monoclinic HfO₂ (P2₁/c, No. 14), Ti-on-Hf substitution (Ti_Hf), N↑ − N↓ equivalent to 1 μB at q = -1 and 2 μB at q = -2
functional: DFT-r2SCAN
remark: the host also self-traps holes; such energies were too low in their lab check
vertical emission energy for radiative capture of a hole by the defect in charge state -2: 3.71 eV